A Lu-on-Hf substitution paired with a Lu-on-Hf substitution in monoclinic HfO2 was studied in HSE06 hybrid DFT (remark: the host may rearrange around Lu_Hf–Lu_Hf(+1); a lower state of Lu_Hf–Lu_Hf(+1) may be missing), where its binding energy E_b (energy released on pairing) for Lu_Hf[0] + Lu_Hf[+1] -> (Lu_Hf–Lu_Hf)[+1] equals 1.36 eV.